* 3C-SiC, Cr on the C site (Cr(C)), net charge +1 e, 3 unpaired e⁻, Cr relaxed off-site as in an interstitial-vacancy complex: r2SCAN interatomic distance from Cr to each of its 3 nearest C among the neighbours of Cr and of its original site 2.14 Å, longitudinal force constant between Cr and each of the 3 nearest C atoms neighboring it or its starting site 6.0 eV/Å², interatomic distance from Cr to each of its 3 nearest Si among the neighbours of Cr and of its original site 2.19 Å, longitudinal force constant between Cr and each of the 3 nearest Si atoms neighboring it or its starting site 13.5 eV/Å², chromium–silicon separation for the 4th closest Si in the combined coordination environment of Cr and its unrelaxed site 3.10 Å, k_stretch(Cr–Si) for the 4th closest Si to Cr among those adjacent to it or to its initial site -1.9 eV/Å²